{"formula": "N atom on the Si site of a Si dangling bond backed by three C, near the interface of Al2O3 on 4H-SiC(0001)", "case": "d = 0.9 Å into 4H-SiC, interface 1: Al2O3/Si-face 4H-SiC(0001)", "xc": "HSE06", "remark": "one site in one model", "N–C bond length, the shortest bond of the N atom, in charge state 0 [Å]": 1.565}